rock-salt AgF (No. 225) was studied in HSE06, where its calculated least direct gap equals 3.07 eV. In the lab, it shows a smallest direct gap of 4.63 eV (single crystal, direct transition at zone centre).